tetragonal YAu2Si2 [I4/mmm, no. 139], neutral V(Y), 25 atoms/cell by SOGGA => DOS within ~0.4 eV of EF 0.284 states/eV per atom
rhombohedral Mg3Y2Cu [R-3m, no. 166], Lu(Y), 1/8 substitution by GGA-PBEsol => DOS within ~0.4 eV of EF 0.941 states/eV per atom
HfPt2NiSi4 [Pm], Au substituting for Pt (9-fold site), 1 in 8 by HSE03 => DOS within ~0.4 eV of EF 0.285 states/eV per atom
rhombohedral In6Al7 [R-3m, no. 166], Hg(In) (16-fold site), 1/24 substitution by GGA-PBEsol (remark: doubtful) => DOS within ~0.4 eV of EF 0.417 states/eV per atom
tetragonal Ta3B2 [P4/mbm, no. 127] by optB88-vdW => DOS within ~0.4 eV of EF 0.291 states/eV per atom
tetragonal Y2Pt4Al3Ge [P-4m2, no. 115], neutral Al(Pt) (site 2 of 3), 30 atoms/cell by r²SCAN => DOS within ~0.4 eV of EF 0.407 states/eV per atom
tetragonal Pd9AuSn2 [P4/mmm, no. 123], neutral Au(Sn), 24 atoms/cell by GGA-PBEsol => DOS within ~0.4 eV of EF 0.864 states/eV per atom
CsCl-type iron monoaluminide, W(Al), 1/16 substitution by r²SCAN (remark: doubtful: the cells may be in different spin or electronic states, so their differences needn't come from the stated change) => DOS within ~0.4 eV of EF 0.723 states/eV per atom, spin polarisation in the vicinity of the Fermi level -36.79 %, net spin magnetisation per cell 6.797 μB, maximum local spin moment 1.726 μB